First-principles data

[r2SCAN+U] PuFeRa2O6 (No. 225): effective DOS N_v (T = 300 K) = 2.8e+20 per cm³, energy offset ΔE to the next same-spin valence band = 0.07 eV, magnitude of the VBM offset between spin channels = 1.06 eV
[r2SCAN+U] CoLa2CaO6 (No. 2): effective DOS N_v (T = 300 K) = 2.1e+20 per cm³, energy offset ΔE to the next same-spin valence band = 0.00 eV, magnitude of the VBM offset between spin channels = 0.05 eV
[r2SCAN+U+rVV10] VNa3Br6 (No. 5): effective DOS N_v (T = 300 K) = 1.4e+20 per cm³, energy offset ΔE to the next same-spin valence band = 0.05 eV, magnitude of the VBM offset between spin channels = 0.39 eV
[r2SCAN+rVV10] USrRb2Se4 (No. 10): effective DOS N_v (T = 300 K) = 8.8e+19 per cm³, energy offset ΔE to the next same-spin valence band = 0.31 eV, magnitude of the VBM offset between spin channels = 1.04 eV
[r2SCAN] Rb2Pu(PO4)2 (P-3): effective DOS N_v (T = 300 K) = 1.1e+21 per cm³, energy offset ΔE to the next same-spin valence band = 0.09 eV, magnitude of the VBM offset between spin channels = 0.86 eV
[r2SCAN+U] Cr4Mn3CeO12 (No. 204): effective DOS N_v (T = 300 K) = 5e+20 per cm³, energy offset ΔE to the next same-spin valence band = 2.49 eV, magnitude of the VBM offset between spin channels = 0.95 eV
[r2SCAN] V2Cu5O10 (No. 14): effective DOS N_v (T = 300 K) = 1.3e+20 per cm³, energy offset ΔE to the next same-spin valence band = 0.00 eV, magnitude of the VBM offset between spin channels = 0.20 eV
[r2SCAN] MnV4Se8 (F-43m): effective DOS N_v (T = 300 K) = 1e+20 per cm³, energy offset ΔE to the next same-spin valence band = 0.00 eV, magnitude of the VBM offset between spin channels = 0.59 eV